DFT results

Crystal & Symmetry & System & Method & Remark & Specific surface energy [J/m^2] \\
\hline
(110) TiNb$_{3}$ surface & Fm-3m & thickness t = 13.8 Å & HSE & doubtful: it includes the strain energy of another functional's geometry & 2.10 \\
Ti2AgAl3 & Cmmm & (010) surface, 18.6 Å film & r²SCAN & - & 1.98 \\
YAgS2 & P-421m & (001) surface, 12.2 Å film & r²SCAN & - & 0.63 \\
(110) TaMo$_{8}$ surface & I4/mmm & thickness t = 13.3 Å & TM & doubtful: it includes the strain energy of another functional's geometry & 3.36 \\
(010) In$_{3}$BiTe surface & P2$_{1}$/m & thickness t = 9.4 Å & r²SCAN & doubtful: it includes the strain energy of another functional's geometry & 0.18 \\
(100) ordered AgAlS$_{0.5}$Se$_{1.5}$ surface & C2 & thickness t = 5.4 Å & MACE-MPA-0 (machine-learned potential) & - & 0.63 \\
HfNbTi3C5 & I4mm & (110) surface, 8.8 Å film & r²SCAN & - & 1.65 \\
(001) Sr$_{2}$Pt$_{2}$Al$_{3}$ surface & C2/m & thickness t = 19.4 Å & GGA-PBEsol & - & 1.14 \\
(110) ordered Rb$_{0.5}$K$_{0.5}$Cl surface & Fm-3m & thickness t = 5.4 Å & OFR2 & doubtful: it includes the strain energy of another functional's geometry & 0.23 \\
(11-20) BaZnGa surface & P6$_{3}$/mmc & thickness t = 4.4 Å & rev-vdW-DF2 & doubtful: it includes the strain energy of another functional's geometry & 0.72 \\
BaPdS2 & Cmcm & (110) surface, 17.0 Å film & GGA-PBEsol & - & 0.38 \\
RbLuO2 & P63/mmc & (11-20) surface, 5.1 Å film & GGA-PBEsol & - & 1.11 \\
(110) Cd$_{2}$Mn$_{3}$O$_{8}$ surface & C2/m & thickness t = 15.1 Å & GGA-PBEsol & not the ground state & 1.09 \\
(10-10) Ni$_{3}$Au$_{2}$CuSn$_{6}$ surface & P-3m1 & thickness t = 7.0 Å & GGA-PBEsol & - & 1.06 \\
(110) WAlO$_{4}$ surface & C2/m & thickness t = 9.7 Å & HSE & - & 1.49 \\
(101) TaMoN surface & P4/nmm & thickness t = 5.7 Å & r2SCAN+SOC & doubtful: it includes the strain energy of another functional's geometry & 3.46 \\
(110) Hf$_{2}$MoPd surface & P4/mmm & thickness t = 9.3 Å & GGA-PBEsol & - & 2.25 \\
(010) LiInF$_{3}$ surface & P-1 & thickness t = 9.5 Å & r²SCAN & doubtful: it includes the strain energy of another functional's geometry & 0.99 \\
(110) Sr$_{2}$OTe surface & Cmcm & thickness t = 12.2 Å & r²SCAN & - & 0.69 \\
(11-20) CoPt$_{2}$Cu$_{2}$ surface & R3m & thickness t = 6.7 Å & EAM (force field) & - & 2.49 \\
(10-10) La$_{3}$IrPd$_{2}$Sn$_{3}$ surface & P-62m & thickness t = 13.1 Å & HSE & doubtful: it includes the strain energy of another functional's geometry & 1.07 \\
(110) BaRu$_{2}$O$_{8}$ surface & C2/m & thickness t = 4.7 Å & MACE-MPA-0 (machine-learned potential) & - & 0.03 \\
(010) La$_{2}$PtGa surface & P2$_{1}$/m & thickness t = 13.0 Å & PET-MAD-S 1.6 (machine-learned potential) & - & 0.98 \\
WCr8 & I4/mmm & (110) surface, 18.2 Å film & r2SCAN+rVV10 & doubtful: it includes the strain energy of another functional's geometry & 3.93 \\
(110) Hf$_{3}$Pd$_{5}$ surface & P4/mmm & thickness t = 9.6 Å & HSE & doubtful: it includes the strain energy of another functional's geometry & 1.63 \\
(101) BaIr$_{2}$B$_{2}$ surface & I4/mmm & thickness t = 11.1 Å & PET-MAD-S 1.6 (machine-learned potential) & - & 1.43 \\
(100) Nb$_{5}$Sn surface & Cmmm & thickness t = 6.9 Å & HSE & doubtful: it includes the strain energy of another functional's geometry & 2.28 \\
RuPdAs & F-43m & (110) surface, 12.1 Å film & GAM & doubtful: it includes the strain energy of another functional's geometry & 0.97 \\
PrMnSi & P4/nmm & (100) surface, 3.9 Å film & MACE-MPA-0 (machine-learned potential) & - & 1.27 \\
(11-20) Ti$_{3}$Co$_{2}$Cu surface & P-3m1 & thickness t = 8.4 Å & GGA-PBEsol & - & 1.97 \\
Ta5Fe & P4/mmm & (101) surface, 6.0 Å film & HSE & doubtful: it includes the strain energy of another functional's geometry & 2.89 \\
(101) CsRh$_{2}$As$_{2}$ surface & I4/mmm & thickness t = 7.7 Å & DFT-LDA & doubtful: it includes the strain energy of another functional's geometry & 1.04 \\